First-principles data

When C2 Co1 Fe1 Ni4 Zn2 (I4/mmm) is calculated with DFT-PBEsol, the calculated band gap is 0.0 eV.
When Cd2 Mg1 Se5 Sn2 (R$\bar{3}$m) is calculated with PBE0-1/3, the calculated band gap is 1.2 eV.
We ran hybrid DFT (HSE06) on Ni4SnSi3 (Cmm2) (on the lattice of Ni4GeSi3) and found that its calculated band gap is 0.0 eV.
When Mo2 Nb4 Ta3 (P$\bar{3}$m1) (at p = 6 GPa) is calculated with HSEsol+SOC, the calculated band gap is 0.0 eV.
When Au2 Ba1 S3 Se1 Si1 (P1) (P1 ordering, 40% unlike pairs) is calculated with hybrid DFT (HSE06), the calculated band gap is 1.9 eV.
We ran hybrid DFT (HSE06) on C3 In3 Lu1 (P6$_3$/mmc) and found that its calculated band gap is 1.0 eV.
We ran DFT (r2SCAN) on Co2 Ga1 Ir2 Mn2 Si1 (P$\bar{4}$m2) (+1.5% isotropic strain within the (001) plane) and found that its calculated band gap is 0.0 eV.
We ran DFT (r2SCAN) on Ir5 Mo1 (Cmmm) and found that its calculated band gap is 0.0 eV.
When Cl6 Cs1 Na1 Rb1 Y1 (F$\bar{4}$3m) is calculated with hybrid DFT (HSE06), the calculated band gap is 6.6 eV.
We ran RS-DDH+SOC on lead zirconate (Amm2) (+4.5% shear, axes [100] and [010]) and found that its calculated band gap is 3.6 eV.
When Ag1 Na1 S4 Sn1 Zn1 (I$\bar{4}$) is calculated with rSCAN, the calculated band gap is 1.4 eV.
We ran DFT-PBEsol on Pb3 Pd2 (P6$_3$/mmc) and found that its calculated band gap is 0.0 eV.
When CrPt4 (P-1) (-3.6% biaxial strain in the (100) plane, other dimensions held) is calculated with DFT-PBEsol, the calculated band gap is 0.0 eV.
When Ag2 S1 Se3 Si1 Zn1 (Cm) is calculated with DFT-PBEsol, the calculated band gap is 0.7 eV.
We ran HSE12+SOC on N6 Ta5 Zr3 (C2/m) and found that its calculated band gap is 0.0 eV.
We ran mTASK on Ag2 Hf1 S2 Se1 (C2/m) (+2% [010] uniaxial strain, lateral dimensions fixed) and found that its calculated band gap is 2.0 eV.
We ran hybrid DFT (HSE06) on Cd3 S1 Sn1 Te3 (Cm) and found that its calculated band gap is 1.1 eV.
When Sr3TaN3 (Cmcm) is calculated with DD-PBE0, the calculated band gap is 1.7 eV.
In experiments on Si (Fd-3m), the band gap is 1.1 eV (bulk). We ran DFT (r2SCAN) on ST12 silicon and found that its calculated band gap is 1.4 eV.
We ran hybrid DFT (HSE06) on Cl6 Hf2 Li1 (P$\bar{3}$1m) (at p = 0.5 GPa) and found that its calculated band gap is 0.0 eV.
We ran hybrid DFT (HSE06) on Cd5 Mg2 S1 Te6 (Cm) (uniaxial [010] strain of +2%) and found that its calculated band gap is 1.8 eV.
We ran AM05 on Ca2 Rh1 (Fm$\bar{3}$m) and found that its calculated band gap is 0.0 eV.
When Ba3La6CoNi2 (P-31m) is calculated with vdW-DF-cx, the calculated band gap is 0.0 eV.
We ran DFT (r2SCAN) on barium ruthenate (P6$_3$mc) (+3% isotropic strain within the (10$\bar{1}$0) plane) and found that its calculated band gap is 0.0 eV.